Task: estimate the GGA-PBEsol result for randomly distributed substitutional Ga on Si sites in cobalt disilicide [Fm-3m] (concentration 4% on the silicon sublattice, 2.9 per 100 sites overall).
Answer: closest Ga···Ga contact 2.65 Å, shortest Ga–Co distance 2.36 Å, shortest Ga–Si distance 2.65 Å, closest Co···Co contact 3.62 Å, shortest Co–Si distance 2.25 Å and closest Si···Si contact 2.62 Å

Task: estimate the PBE0-D3(BJ)//ωB97X-D3(BJ) result for the gas-phase ion-pair formation e⁻ + YCp2Br → YCpBr⁺ + Cp⁻ + e⁻ (remark: not checked against measurements).
Answer: E_th (thermochemical, 0 K) 8.29 eV

Q: What does ωB97X-D3(BJ) give for the gas-phase abstraction Al(C2H5)3 + Cl → Al(C2H4)(C2H5)2 + HCl?
A: The length of the reacting C–H bond in the first reactant is 1.10 Å, the BO_Mayer(C–H) of the reacting bond in reactant 1 is 0.96, the Hirshfeld partial charge on the Al atom of the first reactant is 0.57 e and the Hirshfeld charge q(C) at the first reactant's reaction site is -0.12 e.

Q: What does r2SCAN+rVV10 give for a loss peak (mostly the antisymmetric deformation of CH3 bonded to C) in the infrared difference spectrum (after less before, reacting groups only, field normal to the surface, 20 cm-1 line width) of the step O-Ru(EtCp)* + N2H4 → O-Ru(NHNH2)* + EtCpH (earlier: Ru(EtCp)(dmpd) binds at O-H and loses dmpd as Hdmpd; dmpd = 2,4-dimethylpentadienyl) on Q³ α-cristobalite SiO2(101) surface (4.9 SiOH nm⁻²) (simulation cell of 1.6 nm²) (remark: such values missed their lab check in r2SCAN+rVV10; the product may have lower forms)?
A: The vibrational frequency in the harmonic approximation is 1486 1/cm.

Task: estimate the HSE06 on r2SCAN geometries result for a Ga atom (bonded to 5 O; to 4 O without the defect; 2.91 Å from the defect) at an O vacancy (charge +2; the missing O was bonded to 2 Ga and 1 Zn; nearest metals Zn at 2.2 Å, Ga at 2.9 Å, Ga at 3.4 Å, Ga at 3.4 Å and Zn at 3.4 Å) in gallium zinc oxide (amorphous, 2 Ga per 1 Zn) (remark: such values missed their lab check; a learned potential made the glass; includes a lasting rearrangement of the glass).
Answer: ⁷¹Ga QCC (C_Q) 24.7 MHz

Q: What does HSE06 on r2SCAN geometries give for a Zn atom (bonded to 5 O; 3.71 Å from the defect) at interstitial H (charge -1; as H on metal; nearest metals Zn at 1.6 Å, In at 1.8 Å, Zn at 2.3 Å, Zn at 3.3 Å and In at 3.4 Å) in amorphous In-Zn oxide (In:Zn = 1:2) (remark: such values missed their lab check; a learned potential made the glass; usually not the lowest form at this charge; the sign means little, as η is near 1)?
A: The C_Q(⁶⁷Zn) is -25.8 MHz.

Q: What does r²SCAN give for substitutional Sc on the Ti site (Sc_Ti) in titanium monosilicide [Pnma] (remark: not checked against measurements)?
A: The Sc impurity formation energy, referenced to bulk Sc and bulk Ti is 0.21 eV.

Q: What does ωB97M-V/SMD//B3LYP-D4 with no outer waters give for the aqueous reduction [WO2Cl(OH)(H2O)2] + H⁺ + e⁻ → [WOCl(OH)2(H2O)2] (remark: this method missed its lab check; the method's mean absolute error on like measurements is 0.49 V)?
A: The standard electrode potential vs SHE is -0.20 V.

Task: estimate the PBEsol (partly with r2SCAN force constants) + T-matrix and Boltzmann transport result for interstitial Na in β-Si3N4 [P63/m] (charge +1, no free-carrier scattering, 1e20 defects/cm³, averaged over directions) (remark: the same calculation in r2SCAN missed its lab check on dopants that give free carriers; the defect's scattering is probably a little low; this method makes the pure crystal's conductivity far too high; rough, as an atom is too loosely held to be harmonic).
Answer: phononic thermal conductivity k_ph at 200 K 188 W m⁻¹ K⁻¹, phononic thermal conductivity k_ph at 400 K 89.0 W m⁻¹ K⁻¹ and phononic thermal conductivity k_ph at 600 K 57.3 W m⁻¹ K⁻¹

Task: estimate the r2SCAN+rVV10 result for (0001)-oriented wurtzite Al0.86Sc0.14N between shorted (111)-oriented iridium electrodes (8 cation layers, ordered alloy with the minority cation in zigzag chains, fcc Ir electrodes strained to the film's in-plane lattice, abrupt interfaces, single domain, at the interface P points away from) (remark: not checked against measurements).
Answer: surface density of contacts between the film's N and the electrode's Ir 11.5 per nm², minimum distance between N in the film and Ir in the electrode 2.09 Å, mean interfacial bond length between film N and electrode Ir 2.15 Å, surface density of contacts between the film's Sc and the electrode's Ir 6.6 per nm², minimum distance between Sc in the film and Ir in the electrode 2.64 Å and mean interfacial bond length between film Sc and electrode Ir 3.31 Å

Task: estimate the r2SCAN+rVV10//rev-vdW-DF2 result for the reaction AlBr* + H* → Al* + HBr* on Al-terminated D023-ZrAl3(110) (remark: this method puts whole depositions too far uphill).
Answer: reaction energy E_rxn, non-interacting separate adsorbates 1.73 eV

Q: What does optB88-vdW on rev-vdW-DF2 geometries give for an ordered monolayer of the thiol C6H5F9S (R-SH → RS* + ½ H2, R = 1H,1H,2H,2H-perfluorohexyl) on bare Ta(110) surface (1-molecule cell, 3.26 molecules/nm²) (remark: not checked against measurements)?
A: The ΔE_rxn per molecule (vs uncoated surface + gas, negative if favourable) is -3.53 eV.

Q: What does ωB97X-D3(BJ) give for the gas-phase reaction HfCp2Cl2 + Si(OSiH3)3 → HfCp2Cl + SiCl(OSiH3)3 (second reactant: a molecular model of an E′ centre, which is a threefold Si with an unpaired electron; surface modeled: silica)?
A: The Δ‡S at 298 K and 1 bar (doublet PES, referenced to separated reactants) is -215.9 J/(mol K) and the ZPE(TS) − ΣZPE(isolated reactants) for the doublet path is 2.8 kJ mol⁻¹.

Task: estimate the PBE0-D3(BJ)//ωB97X-D3(BJ) result for gaseous ScCp2(SiH3) (name: bis(cyclopentadienyl)(silyl)scandium) (remark: not checked against measurements).
Answer: ionisation energy (vertical) 7.48 eV, IE_ad (rearranged cation structure) 6.89 eV, EA_v 0.48 eV, adiabatic electron affinity E_ea 0.76 eV and negative-ion vertical detachment energy 0.75 eV

Task: estimate the ωB97M-V/C-PCM//B3LYP-D4 result for the aqueous cleavage of the Ge-Ge bond of GeH2-Ge on an edge of a ten-atom cage cut from germanium and capped with H, as on a (100) face (a cluster model of germanium) by HF2⁻ (microsolvated by 3 additional H2O, c(etchant) = 1 mol/L, direct path without an adduct) (remark: this method missed its lab check; no saddle was found, so a constrained structure stands in for it).
Answer: ΔG‡(TS1) vs. separated reactants, Ge-F forms, Ge-Ge breaks, 2 H transfers, 25 °C 137.3 kJ mol⁻¹

Task: estimate the r²SCAN result for the N–Sc complex (N_O–Sc_Hf) in ferroelectric orthorhombic hafnia (charge +3, at a 3-fold site of O, C1 symmetry, local vibrational mode: the 2nd highest of 2, an asymmetric O-N-O stretch).
Answer: fraction of the mode's kinetic energy localized on the defect's N atom 0.57, fraction of the mode's kinetic energy on one O atom 1.37 Å from the defect N atom 0.19 and fraction of the mode's kinetic energy on one O atom 1.36 Å from the defect N atom 0.18

Q: What does rev-vdW-DF2//r2SCAN+rVV10 give for the reaction O-H* + (O)2Zr(NEtMe)2* → (O)3Zr(NEtMe)* + HNEtMe (later ligand exchange; following O-H* + Zr(NEtMe)4 → O-Zr(NEtMe)3* + HNEtMe and then O-H* + O-Zr(NEtMe)3* → (O)2Zr(NEtMe)2* + HNEtMe; the grafted Zr is bonded to four O of the surface) on hydroxylated monoclinic-phase ZrO2(-111) at 4.5 bridging OH per nm² (simulation cell of area 1.33 nm²) (remark: not checked against measurements; may be largely strain)?
A: The desorption energy of the gas-phase product is 1.43 eV.

Task: estimate the HSE result for As on N's site next to interstitial F in wurtzite GaN [P63mc] (charge 0, spin 1/2, about Cs symmetry, nucleus: F with 3 Ga at 2.04 to 2.15 Å and 1 As at 2.15 Å, part of the defect, 2.15 Å from the atom with the most spin) (remark: this charge is never the stable one; in a test radical the isotropic part was over 25% off the all-electron value).
Answer: smallest-magnitude ¹⁹F HFC tensor principal component 287 MHz, principal value of A(¹⁹F) with the second-largest magnitude 288 MHz, principal value of A(¹⁹F) with the largest magnitude 994 MHz and core contribution to the ¹⁹F Fermi-contact hyperfine coupling -163 MHz

Task: estimate the ωB97M-V/SMD//B3LYP-D4 result for HF attack on a Sn(OH)F2-OSn(OH)3 cluster representing SnO2 with Sn–O bond rupture in aqueous medium (3 added explicit waters, c(etchant) = 1 mol/L, via initial addition of the new group to the metal) (remark: this method missed its lab check; includes the metal's uptake of water; the metal may hold too few waters; forms with a further bridge, which can be much lower, were left out).
Answer: electronic energy of the entrance-channel complex relative to the separated-reactant asymptote -182.9 kJ mol⁻¹, ΔE‡_el (separated reactants → TS1, Sn-F bond formation) -144.0 kJ mol⁻¹, ΔE_elec (separated reactants → INT, bond intact, new metal-bound group other than H2O) -238.5 kJ mol⁻¹, ΔE_elec of the Sn–O bond-breaking transition state TS2 vs. separated reactants -174.0 kJ mol⁻¹ and electronic energy ΔE of the product complex referenced to the free reactants -205.1 kJ mol⁻¹

Task: estimate the r2SCAN + harmonic transition-state theory result for a normal Si-N bond in the near-interface region of Si3N4 on the polar faces of Al0.25Ga0.75N (1.1 Å into the amorphous Si3N4 from interface 2, the N face, (000-1), of Al0.25Ga0.75N against Si3N4, total charge 0, reaction: Si-N + H2 → Si-H + H-N) (remark: one path at one site in one model; the bonds that change differ from those named; only H's modes are counted; no tunnelling; not checked against measurements).
Answer: hydrogen-to-deuterium isotope effect on the forward reaction rate at 125 °C 1.1, hydrogen-to-deuterium isotope effect on the forward reaction rate at 400 °C 1.4, KIE (k_H/k_D) of the reverse reaction at 125 °C 2.3 and KIE (k_H/k_D) of the reverse reaction at 400 °C 1.7

Q: What does DD-r2SCAN give for substitutional K on the Al site (K_Al) in aluminum nitride (spin magnetic moments of 1 and 0 μB in charge states -1 and -2, respectively)?
A: The (-/2-) level relative to the valence band maximum is 2.75 eV and the (-/2-) level's depth below the conduction band minimum is 3.90 eV.

Task: estimate the PBE0-D3(BJ)/SMD//B3LYP-D4 result for Si cluster model Si(SiH3)(OH)2-H undergoing Si-H oxidation by H2SO5 in water (3 additional explicit water molecules, 1 M preassociated etchant, stepwise oxidation) (remark: this method missed its lab check).
Answer: Gibbs free energy of activation ΔG‡ at 25 °C for the greatest climb from the reactants or any previously reached minimum 74.3 kJ mol⁻¹ and common logarithm of the transition-state theory (TST) rate per bond per second with 1 molar pre-associated etchant at 25 °C -0.2

Task: estimate the r²SCAN result for an In atom (bonded to 6 O; to 5 O without the defect; 2.98 Å from the defect) at interstitial H (charge +1; as a hydroxyl; nearest metals Ga at 2.4 Å, Zn at 2.6 Å, In at 3.0 Å, Ga at 3.1 Å and Zn at 3.3 Å) in amorphous phase of In-Ga-Zn-O with 1:3:2 cation stoichiometry (remark: not checked against measurements; a learned potential made the glass; without the cell's charged background, about 0.2 eV higher per unit of positive charge; with the core hole its sign may differ).
Answer: initial-state chemical shift of the In 1s binding energy from its mean in the defect-free film 0.18 eV and initial-state In 1s core-level binding energy shift relative to the same atom in the defect-free structure -0.05 eV

Q: What does rev-vdW-DF2 give for N2H4* dissociation to 2 NH2* on Ir(100)?
A: The breaking N–N bond length in the transition state is 1.86 Å, the TS imaginary mode frequency with a frozen slab (absolute value) is 328 1/cm, the total net Bader charge of the adsorbed species in the TS geometry is 0.04 e and the change in forward activation energy on including zero-point energy is -0.10 eV.